GaInSe<sub>2</sub> [P3m1], ultrathin sheet, 1L; PBE0@PBE (remark: doubtful); electron affinity (EA): 3.63 eV
Cu, (001) slab, d<sub>slab</sub> = 3.6 Å; r2SCAN+rVV10; workfunction: 4.73 eV [observed: work function 4.6 eV (single crystal, (001) face)]
LaLi<sub>3</sub>PSb [P3m1]; PBE; lattice parameter a: 4.441 Å; unit cell dimension c: 7.187 Å
AlIn<sub>3</sub>N<sub>4</sub> [P3m1], (11-20) slab, d<sub>slab</sub> = 3.4 Å; PBE; electron affinity (EA): 4.22 eV
AgAl [R-3m]; PET-MAD-S 1.6 (machine-learned potential); enthalpy of formation: -0.02 eV atom⁻¹
GeO<sub>6</sub>Te<sub>2</sub> [P2<sub>1</sub>/c]; HSE06@PBE; calculated min. direct gap: 5.399 eV
RbMgCl3 [P63/mmc]; LDA; calculated band gap E<sub>g</sub>: 4.47 eV
Sc5InN6 [P2/m], O substituting for N (site 3 of 4), 1 in 12; PBEsol; calculated widest band gap in the vicinity of the Fermi level: 0.628 eV; calculated E<sub>LUMO</sub> − E<sub>HOMO</sub>: 0.000 eV
CuIn<sub>4</sub> [Ccce], (110) slab, d<sub>slab</sub> = 8.2 Å; LDA; workfunction: 4.16 eV
InAl2N3 [P3m1], (11-20) surface, 8.1 Å film; PET-MAD-S 1.6 (machine-learned potential); surface energy σ: 1.74 J/m2
MgPb3O4 [I4mm], sheet, 2 layers; LDA (remark: doubtful); electron affinity (EA): 2.27 eV
C49 Si<sub>2</sub>Ti [Cmcm], (110) slab, d<sub>slab</sub> = 10.3 Å; PW91 (remark: doubtful: it includes the strain energy of another functional's geometry); surface energy σ: 1.80 J/m2